When a Ga atom (bonded to 5 O; to 4 O without the defect; 3.84 Å from the defect) at an O vacancy (charge +2; the missing O was bonded to 1 In, 2 Ga and 1 Zn; nearest metals In at 2.2 Å, Ga at 2.3 Å, Ga at 2.3 Å, Zn at 2.4 Å and Ga at 3.2 Å) in a-InGaZnO (In:Ga:Zn = 1:2:1) is calculated with r2SCAN (remark: such values missed their lab check; a learned potential made the glass; includes a lasting rearrangement of the glass), the quadrupole coupling C_Q of ⁷¹Ga is -7.2 MHz and the field-gradient asymmetry η is 0.66. We ran HSE06 on r2SCAN geometries on a Ga atom (with a share of the trapped electrons; neighbours O at 1.90, 1.92 and 1.93 Å; nearest metal Ga at 2.54 Å; 1.48 Å from the defect) at an O vacancy (charge 0; the missing O was bonded to 2 Ga and 1 Zn; nearest metals Ga at 1.5 Å, Ga at 1.7 Å, Zn at 2.0 Å, Zn at 3.5 Å and Ga at 3.6 Å) in a-InGaZnO (In:Ga:Zn = 1:1:2) (remark: such values missed their lab check; a learned potential made the glass) and found that its quadrupole coupling C_Q of ⁷¹Ga is -23.1 MHz and its field-gradient asymmetry η is 0.36. When a Ga atom (bonded to 4 O; 3.90 Å from the defect) at an O vacancy with one H 3.7 Å away (charge -1; as H on metal; the missing O was bonded to 1 In and 2 Zn; the metals nearest to the vacant site are In at 1.7 Å, Zn at 1.8 Å, Zn at 1.9 Å, Zn at 2.5 Å and Zn at 3.2 Å) in low-density a-InGaZnO4 (ρ = 5.24 g/cm³) is calculated with HSE06 on r2SCAN geometries (remark: such values missed their lab check; a learned potential made the glass; metals trap two of the electrons, and in HSE06 such forms are almost never as stable as charge +1; the sign means little, as η is near 1), the quadrupole coupling C_Q of ⁷¹Ga is 15.8 MHz. We ran LAK on r2SCAN geometries on a Ga atom (bonded to 4 O; to 5 O without the defect; 3.51 Å from the defect) at an O vacancy holding two H (charge 0; as two H on metals; the missing O was bonded to 3 Ga; nearest metals Ga at 1.7 Å, Ga at 1.9 Å, Ga at 2.0 Å, Ga at 3.2 Å and Zn at 3.2 Å) in a-Ga-Zn-O (cation ratio Ga:Zn = 5:1) (remark: such values missed their lab check; a learned potential made the glass; includes a lasting rearrangement of the glass) and found that its quadrupole coupling C_Q of ⁷¹Ga is 21.1 MHz. When a Ga atom (bonded to 4 O; 3.04 Å from the defect) at interstitial H (charge +1; as a hydroxyl; nearest metals Ga at 2.4 Å, Ga at 2.5 Å, Zn at 2.8 Å, Zn at 2.8 Å and Ga at 3.0 Å) in a-Ga-Zn-O (cation ratio Ga:Zn = 1:1) is calculated with r2SCAN (remark: such values missed their lab check; a learned potential made the glass), the quadrupole coupling C_Q of ⁷¹Ga is 12.3 MHz and the field-gradient asymmetry η is 0.49. When a Ga atom (bonded to 5 O; to 4 O without the defect; 3.57 Å from the defect) at an O vacancy with two H 3.9 and 4.1 Å away (charge 0; as two H on metals; the missing O was bonded to 3 Ga; the metals nearest to the vacant site are Ga at 2.1 Å, Ga at 2.1 Å, Ga at 2.8 Å, Ga at 2.9 Å and Ga at 2.9 Å) in a-In-Ga-O (cation ratio In:Ga = 1:5) is calculated with HSE06 on r2SCAN geometries (remark: such values missed their lab check; a learned potential made the glass; includes a lasting rearrangement of the glass), the quadrupole coupling C_Q of ⁷¹Ga is -22.6 MHz. We ran HSE06 on r2SCAN geometries on a Ga atom (bonded to 5 O; 3.52 Å from the defect) at interstitial H (charge -1; as H on metal; nearest metals Ga at 1.6 Å, Ga at 2.5 Å, Ga at 3.0 Å, Ga at 3.2 Å and Ga at 3.3 Å) in amorphous Ga2O3 (remark: such values missed their lab check; a learned potential made the glass; usually not the lowest form at this charge; includes a lasting rearrangement of the glass; the sign means little, as η is near 1) and found that its quadrupole coupling C_Q of ⁷¹Ga is 24.8 MHz. When a Ga atom (bonded to 4 O; 2.45 Å from the defect) at interstitial H (charge -1; as a hydroxyl; nearest metals Ga at 2.3 Å, Ga at 2.5 Å, Ga at 2.5 Å, Ga at 2.6 Å and In at 3.0 Å) in a-In-Ga-O (cation ratio In:Ga = 1:2) is calculated with LAK on r2SCAN geometries (remark: such values missed their lab check; a learned potential made the glass; metals trap two of the electrons, and in HSE06 such forms are almost never as stable as charge +1; includes a lasting rearrangement of the glass; the sign means little, as η is near 1), the quadrupole coupling C_Q of ⁷¹Ga is 24.8 MHz.